HgBe4Te5 [I-4m2], (101) surface by r2SCAN+rVV10 -> specific surface energy 0.52 J m⁻²
Hf11Sn2N10 [P-6m2, hexagonal] by r2SCAN meta-GGA -> theoretical density 12.91 g/cm3, E_compound − E_competing phases 56 meV/atom, E_coh per atom 7.05 eV per atom, density of states at the Fermi level 0.31 per eV per atom
Nd8SiO4(AsO4)7 [I222, orthorhombic], (120) facet, on: anion by r2SCAN meta-GGA -> ΔE_H* (anion site) -3.02 eV
ordered Mg0.2Zn0.8S [Imm2, orthorhombic] by HSE06 hybrid DFT -> calculated direct band gap 3.31 eV
TeO3 [Pnma, orthorhombic] by the study of doping limits (r2SCAN+rVV10, against HSE06's band edges) -> p-type dopability limit above the valence band edge 1.17 eV, n-type doping limit (E_CBM − E_F) -2.04 eV
Pd2ZnSi [P21], (10-3) surface by r2SCAN meta-GGA -> specific surface energy 1.32 J m⁻²
CsAgHfSe2S [P21/m, monoclinic] by r2SCAN meta-GGA -> electronic part of the relative permittivity at the r²SCAN level 6.14
Cu2Ga3Al3TeS9 [P1, triclinic] by r2SCAN meta-GGA -> formation energy -0.87 eV per atom